{"formula": "gaseous [Zn(NH2)2]2", "xc": "PBE0-D3(BJ)", "shortest center-to-ligand Zn-N distance [Å]": 1.825, "largest Zn-N separation between central Zn and a ligand N [Å]": 2.008, "intrinsic atomic orbital charge on the central Zn [e]": 1.39, "q(Zn) of the central atom from Bader analysis [e]": 1.12, "distance between the two central atoms [Å]": 2.865}
{"formula": "amorphous HfO2 with a surface OH density of 6.7 nm⁻²", "case": "surface Hf atom (bonded to 5 O, and to O of the adsorbate; 3.1 Å below the adsorbate-free surface's top heavy atom) beside reacted CO2 (turned into CHO3 (with OH from the slab, on Hf)), at a coverage of 0.84/nm²", "xc": "HSE06 ΔSCF on r2SCAN+rVV10 geometries", "remark": "its lab check passed, but had no case like this; one small patch, and a learned potential made the glass; its calibration, in a metal, may not carry over; other products may be lower; less sure for a transition metal in a compound", "Hf 4f7/2 XPS binding energy referred to the vacuum level of the surface before adsorption and calibrated to a single measured peak [eV]": 21.03}